First-principles data

Calculations on Ba- and W-codoped o-Hf₀.₅Zr₀.₅O₂ (Pca2₁), Ba at 3.12% and W at 3.12% of the cation sublattice (zero stress, single Hf₁₅Zr₁₅BaWO₆₄ SQS, single domain, axis 1 ∥ long axis, axis 3 ∥ P (fluorite reference)) with GGA-PBEsol (remark: not checked against measurements) yield a piezoelectric constant d33 of -2.8 pm/V, a piezoelectric constant d31 of -6.0 pm/V, a piezoelectric constant d32 of -1.5 pm/V, a piezoelectric constant d15 of -4.0 pm/V, a piezoelectric constant d24 of 9.7 pm/V and a piezoelectric constant d33,f of a clamped film (along c) of -5.06 pm/V.
Calculations on polar orthorhombic (Pca21) HfO2 with La on 12.5% of the cation sites and compensating vacancies on 3.12% of the O sites, with the dopants filling adjacent cation planes in turn, normal to the polar phase's a axis (stress-free, Hf28La4O62 cell, single domain, axis 1 the long one and 3 along the polarization as counted from fluorite) with r2SCAN+rVV10 (remark: not checked against measurements) yield a piezoelectric constant d33 of -1.0 pm/V, a piezoelectric constant d31 of -0.8 pm/V, a piezoelectric constant d32 of -1.4 pm/V, a piezoelectric constant d15 of 0.2 pm/V, a piezoelectric constant d24 of 10.4 pm/V and a piezoelectric constant d33,f of a clamped film (along c) of -1.73 pm/V.
Calculations on wurtzite GaN co-doped with Zn (25% of cation sites) and Sn (25% of cation sites) (0 GPa, Ga₂₄Zn₁₂Sn₁₂N₄₈ quasirandom supercell, single configuration, one polar domain) with r2SCAN meta-GGA (remark: the same calculation in r2SCAN+rVV10 missed its lab check; the gap is narrow, which makes responses unsure) yield a piezoelectric constant d33 of 4.2 pm/V, a piezoelectric constant d31 of -2.1 pm/V, a piezoelectric constant d15 of -4.3 pm/V and a piezoelectric constant d33,f of a clamped film (along c) of 2.99 pm/V.
Calculations on wz-GaN with a cation-site Nd concentration of 33.3% (0 GPa, Ga₃₂Nd₁₆N₄₈ quasirandom supercell, single configuration, one polar domain) with DFT-LDA (remark: the same calculation in r2SCAN+rVV10 missed its lab check) yield a piezoelectric constant d33 of 14.3 pm/V, a piezoelectric constant d31 of -8.0 pm/V, a piezoelectric constant d15 of -11.0 pm/V and a piezoelectric constant d33,f of a clamped film (along c) of 6.18 pm/V.
With GGA-PBEsol, we obtain for polar Pca2₁ Hf₀.₅Zr₀.₅O₂ containing Li on 6.25% of cation sites together with compensating O-site vacancies on 4.69% of O sites (zero stress, single Hf₁₅Zr₁₅Li₂O₆₁ SQS, single domain, axis 1 ∥ long axis, axis 3 ∥ P (fluorite reference)) (remark: not checked against measurements; the polar phase is strongly distorted; functionals disagree widely) a piezoelectric constant d33 of 0.1 pm/V and a piezoelectric constant d33,f of a clamped film (along c) of 0.01 pm/V.
With DFT-LDA, we obtain for Mg- and Nb-codoped o-ZrO₂ (Pca2₁), Mg at 6.25% and Nb at 12.5% of the cation sublattice (zero stress, single Zr₂₆Nb₄Mg₂O₆₄ SQS, single domain, axis 1 ∥ long axis, axis 3 ∥ P (fluorite reference)) (remark: not checked against measurements) a piezoelectric constant d33 of -3.4 pm/V, a piezoelectric constant d31 of -2.0 pm/V, a piezoelectric constant d32 of -3.0 pm/V, a piezoelectric constant d15 of -2.3 pm/V, a piezoelectric constant d24 of 10.7 pm/V and a piezoelectric constant d33,f of a clamped film (along c) of -5.03 pm/V.
With DFT-LDA, we obtain for Ga- and P-codoped o-Hf₀.₅Zr₀.₅O₂ (Pca2₁), Ga at 6.25% and P at 6.25% of the cation sublattice (zero stress, single Hf₁₄Zr₁₄Ga₂P₂O₆₄ SQS, single domain, axis 1 ∥ long axis, axis 3 ∥ P (fluorite reference)) (remark: not checked against measurements; functionals disagree widely) a piezoelectric constant d33 of -0.9 pm/V and a piezoelectric constant d33,f of a clamped film (along c) of -2.32 pm/V.
With r2SCAN+rVV10, we obtain for Hf₀.₅Zr₀.₅O₂:(Sc,Cl) in the polar Pca2₁ phase, 6.25% cation-site Sc and 3.12% anion-site Cl (zero stress, single Hf₁₅Zr₁₅Sc₂O₆₂Cl₂ SQS, single domain, axis 1 ∥ long axis, axis 3 ∥ P (fluorite reference)) (remark: not checked against measurements) a piezoelectric constant d33 of -3.1 pm/V, a piezoelectric constant d31 of -2.8 pm/V, a piezoelectric constant d32 of -2.6 pm/V, a piezoelectric constant d15 of -3.4 pm/V, a piezoelectric constant d24 of 7.0 pm/V and a piezoelectric constant d33,f of a clamped film (along c) of -4.72 pm/V.
With r2SCAN meta-GGA, we obtain for wurtzite ZnS with Ca on 4.17% of the cation sites (stress-free, one quasi-random Zn46Ca2S48 cell, single domain) (remark: not checked against measurements) a piezoelectric constant d33 of 3.4 pm/V, a piezoelectric constant d31 of -1.9 pm/V, a piezoelectric constant d15 of -4.5 pm/V and a piezoelectric constant d33,f of a clamped film (along c) of 2.05 pm/V.
With DFT-LDA, we obtain for Ca- and W-codoped o-ZrO₂ (Pca2₁), Ca at 3.12% and W at 3.12% of the cation sublattice (zero stress, single Zr₃₀CaWO₆₄ SQS, single domain, axis 1 ∥ long axis, axis 3 ∥ P (fluorite reference)) (remark: not checked against measurements) a piezoelectric constant d33 of -3.5 pm/V, a piezoelectric constant d31 of -1.5 pm/V, a piezoelectric constant d32 of -2.7 pm/V, a piezoelectric constant d15 of -2.1 pm/V, a piezoelectric constant d24 of 9.3 pm/V and a piezoelectric constant d33,f of a clamped film (along c) of -5.00 pm/V.
With r2SCAN meta-GGA, we obtain for Hf₀.₅Zr₀.₅O₂:(Sc,F) in the polar Pca2₁ phase, 3.12% cation-site Sc and 1.56% anion-site F (zero stress, single Zr₁₆Hf₁₅ScO₆₃F SQS, single domain, axis 1 ∥ long axis, axis 3 ∥ P (fluorite reference)) (remark: not checked against measurements) a piezoelectric constant d33 of -1.6 pm/V, a piezoelectric constant d31 of -3.6 pm/V, a piezoelectric constant d32 of -2.3 pm/V, a piezoelectric constant d15 of -3.5 pm/V, a piezoelectric constant d24 of 7.2 pm/V and a piezoelectric constant d33,f of a clamped film (along c) of -3.35 pm/V.
With GGA-PBEsol, we obtain for polar orthorhombic (Pca21) ZrO2 with Tb on 12.5% of the cation sites and compensating vacancies on 3.12% of the O sites (stress-free, one quasi-random Zr28Tb4O62 cell, single domain, axis 1 the long one and 3 along the polarization as counted from fluorite) (remark: not checked against measurements; a more distorted form of the stress-free polar phase is lower) a piezoelectric constant d33 of -2.3 pm/V, a piezoelectric constant d31 of 1.4 pm/V, a piezoelectric constant d32 of -2.9 pm/V, a piezoelectric constant d15 of 0.4 pm/V, a piezoelectric constant d24 of 12.9 pm/V and a piezoelectric constant d33,f of a clamped film (along c) of -2.84 pm/V.
With r2SCAN meta-GGA, we obtain for Mg- and Ta-codoped o-Hf₀.₅Zr₀.₅O₂ (Pca2₁), Mg at 6.25% and Ta at 12.5% of the cation sublattice (zero stress, single Hf₁₃Zr₁₃Ta₄Mg₂O₆₄ SQS, single domain, axis 1 ∥ long axis, axis 3 ∥ P (fluorite reference)) (remark: not checked against measurements) a piezoelectric constant d33 of -1.9 pm/V, a piezoelectric constant d31 of -6.6 pm/V, a piezoelectric constant d32 of -1.9 pm/V, a piezoelectric constant d15 of -4.6 pm/V, a piezoelectric constant d24 of 7.5 pm/V and a piezoelectric constant d33,f of a clamped film (along c) of -3.94 pm/V.
With r2SCAN meta-GGA, we obtain for polar orthorhombic (Pca21) Hf0.5Zr0.5O2 with Gd on 6.25% of the cation sites, Ti on 3.12% of the cation sites and compensating vacancies on 1.56% of the O sites (stress-free, one quasi-random Zr15Hf14Gd2TiO63 cell, single domain, axis 1 the long one and 3 along the polarization as counted from fluorite) (remark: not checked against measurements; uncertain, as one strain is very soft; functionals disagree widely) a piezoelectric constant d33 of -1.2 pm/V.
Calculations on polar Pca2₁ Hf₀.₅Zr₀.₅O₂ with anion-site C at 1.56% and charge-compensating O vacancies at 1.56% of the O sites (zero stress, single Hf₁₆Zr₁₆CO₆₂ SQS, single domain, axis 1 ∥ long axis, axis 3 ∥ P (fluorite reference)) with r2SCAN meta-GGA (remark: not checked against measurements) yield a piezoelectric constant d33 of -0.8 pm/V, a piezoelectric constant d31 of -3.5 pm/V, a piezoelectric constant d32 of -1.9 pm/V, a piezoelectric constant d15 of -2.8 pm/V, a piezoelectric constant d24 of 9.4 pm/V and a piezoelectric constant d33,f of a clamped film (along c) of -2.41 pm/V.
Calculations on Sr- and Nb-codoped o-HfO₂ (Pca2₁), Sr at 6.25% and Nb at 12.5% of the cation sublattice (zero stress, single Hf₂₆Nb₄Sr₂O₆₄ SQS, single domain, axis 1 ∥ long axis, axis 3 ∥ P (fluorite reference)) with r2SCAN+rVV10 (remark: not checked against measurements) yield a piezoelectric constant d33 of -0.8 pm/V, a piezoelectric constant d31 of -5.3 pm/V, a piezoelectric constant d32 of -2.7 pm/V, a piezoelectric constant d15 of -2.3 pm/V, a piezoelectric constant d24 of 9.9 pm/V and a piezoelectric constant d33,f of a clamped film (along c) of -3.07 pm/V.
With GGA-PBEsol, we obtain for La- and P-codoped o-HfO₂ (Pca2₁), La at 3.12% and P at 3.12% of the cation sublattice (zero stress, single Hf₃₀LaPO₆₄ SQS, single domain, axis 1 ∥ long axis, axis 3 ∥ P (fluorite reference)) (remark: not checked against measurements) a piezoelectric constant d33 of -1.4 pm/V, a piezoelectric constant d31 of -3.7 pm/V, a piezoelectric constant d32 of -1.8 pm/V, a piezoelectric constant d15 of -2.0 pm/V, a piezoelectric constant d24 of 8.5 pm/V and a piezoelectric constant d33,f of a clamped film (along c) of -3.27 pm/V.
With r2SCAN meta-GGA, we obtain for polar orthorhombic (Pca21) Hf0.5Zr0.5O2 with Y on 6.25% of the cation sites and Cl on 3.12% of the anion sites (stress-free, one quasi-random Hf15Zr15Y2O62Cl2 cell, single domain, axis 1 the long one and 3 along the polarization as counted from fluorite) (remark: not checked against measurements) a piezoelectric constant d33 of -2.3 pm/V, a piezoelectric constant d31 of -4.1 pm/V, a piezoelectric constant d32 of -2.8 pm/V, a piezoelectric constant d15 of -3.7 pm/V, a piezoelectric constant d24 of 6.7 pm/V and a piezoelectric constant d33,f of a clamped film (along c) of -4.26 pm/V.
Calculations on polar Pca2₁ HfO₂ containing Tb on 6.25% of cation sites together with compensating O-site vacancies on 1.56% of O sites (zero stress, single Hf₃₀Tb₂O₆₃ SQS, single domain, axis 1 ∥ long axis, axis 3 ∥ P (fluorite reference)) with r2SCAN meta-GGA (remark: not checked against measurements) yield a piezoelectric constant d33 of -1.7 pm/V, a piezoelectric constant d31 of -3.3 pm/V, a piezoelectric constant d32 of -1.9 pm/V, a piezoelectric constant d15 of -3.3 pm/V, a piezoelectric constant d24 of 6.6 pm/V and a piezoelectric constant d33,f of a clamped film (along c) of -3.26 pm/V.
With r2SCAN meta-GGA, we obtain for polar orthorhombic (Pca21) Hf0.5Zr0.5O2 with Ca on 3.12% of the cation sites and W on 3.12% of the cation sites (stress-free, one quasi-random Hf15Zr15CaWO64 cell, single domain, axis 1 the long one and 3 along the polarization as counted from fluorite) (remark: not checked against measurements) a piezoelectric constant d33 of -1.9 pm/V, a piezoelectric constant d31 of -6.4 pm/V, a piezoelectric constant d32 of -2.0 pm/V, a piezoelectric constant d15 of -4.7 pm/V, a piezoelectric constant d24 of 7.5 pm/V and a piezoelectric constant d33,f of a clamped film (along c) of -4.12 pm/V.
Calculations on cation-deficient wurtzite Zn₀.₆₇Mg₀.₃₃O with 2.08% of cation sites vacant to compensate Ga on 4.17% of cation sites (0 GPa, Zn₂₉Mg₁₆Ga₂O₄₈ quasirandom supercell, single configuration, one polar domain) with r2SCAN meta-GGA (remark: the same calculation in r2SCAN+rVV10 missed its lab check) yield a piezoelectric constant d33 of 15.6 pm/V, a piezoelectric constant d31 of -7.0 pm/V, a piezoelectric constant d15 of -10.4 pm/V and a piezoelectric constant d33,f of a clamped film (along c) of 7.99 pm/V.
Calculations on polar Pca2₁ Hf₀.₂₅Zr₀.₇₅O₂ containing Al on 6.25% of cation sites together with compensating O-site vacancies on 1.56% of O sites (zero stress, single Zr₂₃Hf₇Al₂O₆₃ SQS, single domain, axis 1 ∥ long axis, axis 3 ∥ P (fluorite reference)) with HSE06 hybrid DFT (remark: not checked against measurements; functionals disagree widely) yield a piezoelectric constant d33 of -1.0 pm/V and a piezoelectric constant d33,f of a clamped film (along c) of -2.78 pm/V.
Calculations on polar orthorhombic (Pca21) ZrO2 with Sc on 12.5% of the cation sites and W on 6.25% of the cation sites (stress-free, one quasi-random Zr26Sc4W2O64 cell, single domain, axis 1 the long one and 3 along the polarization as counted from fluorite) with DFT-LDA (remark: not checked against measurements) yield a piezoelectric constant d33 of -3.5 pm/V, a piezoelectric constant d31 of -2.6 pm/V, a piezoelectric constant d32 of -3.0 pm/V, a piezoelectric constant d15 of -3.4 pm/V, a piezoelectric constant d24 of 8.8 pm/V and a piezoelectric constant d33,f of a clamped film (along c) of -5.34 pm/V.
With r2SCAN+rVV10, we obtain for polar orthorhombic (space group No. 29) Hf₀.₅Zr₀.₅O₂ co-substituted with Gd (12.5% of cation sites) and Si (6.25% of cation sites) plus compensating O-site vacancies (3.12% of O sites) (zero stress, single Hf₁₃Zr₁₃Gd₄Si₂O₆₂ SQS, single domain, axis 1 ∥ long axis, axis 3 ∥ P (fluorite reference)) (remark: not checked against measurements; a more distorted form of the stress-free polar phase is lower) a piezoelectric constant d33 of -2.4 pm/V, a piezoelectric constant d31 of -1.5 pm/V, a piezoelectric constant d32 of -1.5 pm/V, a piezoelectric constant d15 of 0.3 pm/V, a piezoelectric constant d24 of 9.4 pm/V and a piezoelectric constant d33,f of a clamped film (along c) of -3.35 pm/V.
Calculations on Hf₀.₅Zr₀.₅O₂:(Ta,N) in the polar Pca2₁ phase, 12.5% cation-site Ta and 6.25% anion-site N (zero stress, single Hf₁₄Zr₁₄Ta₄O₆₀N₄ SQS, single domain, axis 1 ∥ long axis, axis 3 ∥ P (fluorite reference)) with GGA-PBEsol (remark: not checked against measurements) yield a piezoelectric constant d33 of -1.3 pm/V, a piezoelectric constant d31 of -3.2 pm/V, a piezoelectric constant d32 of -2.3 pm/V, a piezoelectric constant d15 of -3.8 pm/V, a piezoelectric constant d24 of 8.9 pm/V and a piezoelectric constant d33,f of a clamped film (along c) of -3.09 pm/V.
Calculations on cation-deficient wurtzite Zn₀.₆₇Mg₀.₃₃O with 6.25% of cation sites vacant to compensate Sc on 12.5% of cation sites (0 GPa, Zn₂₃Mg₁₆Sc₆O₄₈ quasirandom supercell, single configuration, one polar domain) with HSE06 hybrid DFT (remark: the same calculation in r2SCAN+rVV10 missed its lab check; uncertain, as one strain is very soft; functionals disagree widely) yield a piezoelectric constant d33 of 41.6 pm/V.
With GGA-PBEsol, we obtain for ZrO₂:(Al,H) in the polar Pca2₁ phase, 6.25% cation-site Al and 3.12% anion-site H (zero stress, single Zr₃₀Al₂O₆₂H₂ SQS, single domain, axis 1 ∥ long axis, axis 3 ∥ P (fluorite reference)) (remark: not checked against measurements) a piezoelectric constant d33 of -3.8 pm/V, a piezoelectric constant d31 of -2.4 pm/V, a piezoelectric constant d32 of -3.0 pm/V, a piezoelectric constant d15 of -3.8 pm/V, a piezoelectric constant d24 of 9.9 pm/V and a piezoelectric constant d33,f of a clamped film (along c) of -5.66 pm/V.
Calculations on Y- and V-codoped o-HfO₂ (Pca2₁), Y at 9.38% and V at 9.38% of the cation sublattice (zero stress, single Hf₂₆Y₃V₃O₆₄ SQS, single domain, axis 1 ∥ long axis, axis 3 ∥ P (fluorite reference)) with HSE06 hybrid DFT (remark: not checked against measurements; the polar phase is strongly distorted; uncertain, as one strain is very soft) yield a piezoelectric constant d33 of -12.9 pm/V, a piezoelectric constant d31 of -24.1 pm/V, a piezoelectric constant d32 of -1.1 pm/V, a piezoelectric constant d15 of -229.0 pm/V and a piezoelectric constant d24 of 8.6 pm/V.